Calculated properties

Q: What does DFT-PBE give for SnPtTe4 (P2/m, monoclinic) (-2.4% uniaxial strain along [010])?
A: The average volume per atom is 29.4 Å³/atom.